First-principles data

amorphous indium gallium oxide with an atomic In:Ga ratio of 1:1, O atom (bonded to 2 In and 1 Ga; 3.34 Å from the defect) (the higher in shift of 2 such) at an O vacancy with one H 3.4 Å away (charge -1; as H on metal; the missing O was bonded to 3 In and 1 Ga; the metals nearest to the vacant site are In at 1.5 Å, In at 2.0 Å, Ga at 2.2 Å, In at 3.3 Å and Ga at 3.6 Å) by DFT-r2SCAN (remark: not checked against measurements; a learned potential made the glass; metals trap two of the electrons, and in HSE06 such forms are almost never as stable as charge +1; without the cell's charged background, about 0.2 eV higher per unit of positive charge; with the core hole its sign may differ) -> initial-state O 1s binding-energy shift (relative to its element's mean in the defect-free film) 0.15 eV, initial-state O 1s binding-energy shift (relative to the same atom without the defect) 0.10 eV
monoclinic ZrO2(-111) hydroxylated to 4.5 bridged OH groups/nm², C atom (bonded to 3 H and In; 3.5 Å above the adsorbate-free surface's top heavy atom) of intact adsorbed InMe3, adsorbed at an areal density of 0.75/nm² by r2SCAN ΔSCF on r2SCAN+rVV10 geometries (remark: its lab check passed, but had no case like this; a bond of the surface opens) -> core-level C 1s binding energy (from the vacuum level of the adsorbate-free surface, calibrated to one measured line) 287.88 eV
H2/In0.5Ga0.5As(110) adsorption system with a bare substrate, adsorbed without dissociation, 0.69/nm² by r2SCAN+rVV10 (remark: the alloy is an ordered stand-in) -> deformation energy of the surface 0.00 eV, deformation energy of the adsorbate 0.00 eV, interaction energy of the deformed adsorbate and surface -0.09 eV, nonlocal dispersion term of the adsorption energy -0.04 eV, zero-point energy change on adsorption 0.05 eV, highest harmonic wavenumber of the adsorbate 4318 cm-1
clean (-111) facet of m-HfO2, band of the antisymmetric Hf-O stretch of O bonded to three Hf and Mo (mixed with the Hf-F stretch of F bonded to Hf and Mo; one mode per cell) at the reacting site after the step MoF6 → MoF5* + F*, 1.3 nm² surface cell by rev-vdW-DF2 (remark: other bonds also changed, which the equation doesn't show; the product may have lower forms) -> mean length of the stretching bonds 2.253 Å
Al(CH3)Cp adsorbed on Al/Cu-terminated η2-CuAl(001) (axes b < c < a) by RPBE//rev-vdW-DF2 (remark: the same calculation in rev-vdW-DF2 missed its lab check) -> formation energy (against Al(s), CH4(g) and H2(g)) 7.24 eV
zircon-type hafnium silicate, (Al_{Si}–Al_{Si}) defect complex, lowest-energy structure taken separately for each charge by DFT-r2SCAN (remark: the pair may not be bound; not checked against measurements) -> lowest principal value of the elastic dipole (positive if it expands the crystal) (charge -2, Fermi level at the valence band top) 12.4 eV, middle principal value of the elastic dipole (positive if it expands the crystal) (charge -2, Fermi level at the valence band top) 12.5 eV, highest principal value of the elastic dipole (positive if it expands the crystal) (charge -2, Fermi level at the valence band top) 27.0 eV
the aqueous reaction HCl + Zn(OH)(SeH)(H2O)2 → ZnCl(OH)(H2O)2 + SeH2, undissociated molecules at 1 mol/L in pure water, no explicit solvent by ωB97M-V/C-PCM//B3LYP-D4 (remark: checked against only a few measurements) -> Gibbs energy of reaction at 25 °C -39.8 kJ/mol
amorphous In-Zn oxide (In:Zn = 1:2), In atom (bonded to 5 O; 2.75 Å from the defect) at an O vacancy (charge +2; the missing O was bonded to 1 In and 3 Zn; nearest metals Zn at 2.5 Å, In at 2.8 Å, Zn at 2.9 Å, Zn at 3.0 Å and Zn at 3.1 Å) by DFT-r2SCAN (remark: not checked against measurements; a learned potential made the glass; without the cell's charged background, about 0.2 eV higher per unit of positive charge; with the core hole its sign may differ) -> initial-state In 1s binding-energy shift (relative to its element's mean in the defect-free film) 0.27 eV, initial-state In 1s binding-energy shift (relative to the same atom without the defect) 0.34 eV